First-principles data

With r2SCAN+rVV10, we obtain for InAsS4 (I-4) (at 600 K) a 50% quantile of the κ_L-weighted phonon frequency distribution of 36 cm⁻¹ and a 90% quantile of the κ_L-weighted phonon frequency distribution of 61 cm⁻¹.
Calculations on TlIO3 (R3m) with r2SCAN yield an ordinary refractive index of 2.120 and a refractive index for light polarized along the c axis of 1.960. Measurements on TlIO3 (phase not stated) find a refractive index of 1.96 (at 1064 nm, in the basal plane, 298 K) and a refractive index of 1.87 (at 532 nm, along c, 298 K).
With HSE06 + spin-orbit coupling, we obtain for Bi1 In1 Te3 (P2₁/m) a Seebeck coefficient α at 300 K without doping of -138 μV K⁻¹, a Seebeck coefficient α at 600 K without doping of -104 μV K⁻¹ and a Seebeck coefficient α at 900 K without doping of -78 μV K⁻¹.
With r2SCAN, we obtain for Rb2 S4 Zn3 (Ibam) an average on-site force constant of Rb of 26 N/m, an average on-site force constant of Zn of 104 N/m and an average on-site force constant of S of 111 N/m.